The Al_Ge-Hᵢ associate in Ge (expt. lattice, q = 0, sym. Cs) was studied in r2SCAN meta-GGA (remark: the cell may be too small), where its defect bond length d_H-Ge from a single-k-point calculation in the 64-site supercell equals 1.599 angstrom, its defect bond length d_Al-H from a single-k-point calculation in the 64-site supercell equals 1.688 angstrom and its total spin magnetic moment equals 0 Bohr magnetons.
Within binary-encounter-Bethe (BEB) theory on G0W0 levels//ωB97X-D3(BJ), gaseous Mo(EtCp)(CO)2 (name: dicarbonyl(ethylcyclopentadienyl)molybdenum) (remark: not checked against measurements) is found to have an electron-impact total ionization cross section (TICS) at 50 eV of 29.0 Å², an electron-impact total ionization cross section (TICS) at 70 eV of 30.6 Å², an electron-impact total ionization cross section (TICS) at 100 eV of 29.9 Å², an electron-impact total ionization cross section (TICS) at 200 eV of 23.9 Å², an electron-impact total ionization cross section (TICS) at 500 eV of 14.1 Å² and an electron-impact total ionization cross section (TICS) at 1000 eV of 8.58 Å².
Within PBEsol ΔSCF on r2SCAN geometries, the Al_Ti-V_O associate in antiferrodistortive SrTiO₃ (charge +1, on the O site with 2 Ti at 1.96 Å and 4 Sr at 2.76 Å, atom: Ti with 5 O at 1.78 to 1.93 Å, 2.1 Å from the defect) (remark: such values missed their lab check, which had only other elements) is found to have an EB(Ti 2p) − EB(Ti 2p, perfect crystal) of -0.28 eV.
extra O atom at an interstitial site near the amorphous ZrO₂/amorphous Al₂O₃ interface (2.7 Å into the amorphous Al₂O₃ layer from interface #1, charge-+2 geometry bonded to 1 Al + 1 O, charge--2 geometry bonded to 2 Al + 1 Zr) was studied in HSE06 hybrid DFT (remark: one site in one model; its depth differs with its charge), where its net spin magnetic moment in charge state -2 equals 0.00 Bohr magnetons, its length of the shortest bond formed by the O atom, with Al, charge state -2 equals 1.872 angstrom and its partial charge of the oxygen atom from intrinsic atomic orbitals, charge state -2 equals -0.88 e.